Simulation summary

L10 NiPt (space group P4/mmm)
functional: the RPA on formation and cohesion (on r2SCAN's orbitals)
random-phase-approximation (RPA) formation energy: -0.10 eV per atom
cohesive energy E_coh from ACFDT-RPA: 5.02 eV per atom
experiment: Pt0.5Ni0.5 (alloy, Fm-3m): formation enthalpy = -9.264 kJ/mol (298 K, solid solution, from solid Pt and Ni)

B₆Sb (space group P-3m1)
functional: r2SCAN
E_f: 0.13 eV per atom

RbKCuP (space group P2₁/m)
functional: r2SCAN+rVV10
bulk modulus B: 26 GPa

Hg2Mo3I5Br3 (space group P-1)
functional: HSE06
calculated VBM–CBM gap: 2.19 eV